Simulation summary

crystal & symmetry & case & theory & remark & result \\
\hline
FeBi$_2$ScO$_6$ & R3 & +2% equibiaxial strain in (0001) & DFT (PBE) & - & maximum site-projected spin moment 3.921 μB; harmonic mean of the directional hole effective masses 3.379 m_0; total energy per atom referenced to zero strain 8.864 meV/atom; avg. in-plane stress (+ = tension) 5.081 GPa \\
Al$_7$GaAu$_4$ & R3m & - & DFT (PBEsol) & - & density of electronic states g(E) within roughly 0.4 eV on either side of the Fermi level 0.292 states/eV per atom \\
chalcopyrite AlAgSe$_2$ & - & - & PET-MAD-S 1.6 (machine-learned potential) & without LO-TO splitting & ω$_{max}$(Γ) 354 1/cm \\
AlB$_3$N$_4$ & Imm2 & under 3 GPa & GFN1-xTB (tight binding) & doubtful: it relaxed to a cell whose proportions differ from the given one's by over 8% & CBM effective mass 1.33 m_0 \\